Ti2V8GeSi5 (P1) by LDA → density of states within about 0.4 eV of the Fermi energy 0.826 states/eV per atom
MgY2Rh3 (P-3m1) by r2SCAN+SOC (remark: doubtful: it includes the strain energy of another functional's geometry) → formation enthalpy -0.78 eV per atom
Sc3Fe8Ga (Cm), Pt_{Fe} (site 1 of 4), substituted fraction x = 1/24 by r2SCAN+rVV10 (remark: doubtful: it includes the strain energy of another functional's geometry) → substitution energy E_sub -1.77 eV
Nb (P63/mmc), Ta substituting for Nb (16-fold site), 1 in 36 by MS1 (remark: doubtful: it includes the strain energy of another functional's geometry) → substitution energy E_sub 0.12 eV
USiSe (I4/mmm) by HSE06 → calculated VBM–CBM gap 0.00 eV
RuCo3 (P-6m2), (11-20)-oriented surface, 5.1 Å slab by PBEsol → average nearest-neighbour interatomic distance 2.374 Å, z_max − z_min of the slab's atomic positions 3.749 Å, minimum interatomic distance 2.324 Å
orthorhombic palladium disulfide, 2D sheet, 2L by rev-vdW-DF2 → cleaving energy 0.42 J/m²
Sr4Bi2O (I4mm), (100)-oriented surface, 7.5 Å slab by PBEsol → surface energy γ 0.77 J/m²
La3Rh2In3 (P31m), neutral In_{i}, 24-atom supercell, referenced to the pure elements by r2SCAN+D3(BJ) → formation enthalpy -0.58 eV
VRh (P2/m), (001)-oriented surface, 13.0 Å slab by r2SCAN → density of states within about 0.2 eV of the Fermi energy 0.945 states/eV per atom
Mg3SSe2 (Cc), (010)-oriented surface, 18.6 Å slab by N12-SX → E_vac − E_VBM 6.68 eV
Ru3PtPd2Si3 (Pm), Zn_{Pt}, substituted fraction x = 1/4 by HSE12s → density of states within about 0.4 eV of the Fermi energy 0.443 states/eV per atom
Zr5SnSb2 (C2/c), In_{Sn}, substituted fraction x = 1/4 by AM05 → density of states within about 0.4 eV of the Fermi energy 0.793 states/eV per atom
BaNi2P2O8 (R-3), Si_{P}, substituted fraction x = 1/8 by HSE06 (remark: not the ground state) → calculated largest energy gap near the Fermi level 4.280 eV, calculated gap between the highest occupied and lowest unoccupied levels 0.555 eV, net magnetic moment of the simulation cell (spin only) 15 μ_B, largest atomic spin magnetic moment 1.730 μ_B
Ba2AuN (R3m) by r2SCAN → volume 28.1 Å³ per atom
CaY2ZrAs4 (P2/m), Se_{As} (next to 1 Ca, 3 Y and 2 Zr), substituted fraction x = 1/16 by HSE06 (remark: doubtful: it includes the strain energy of another functional's geometry) → substitution energy E_sub -1.08 eV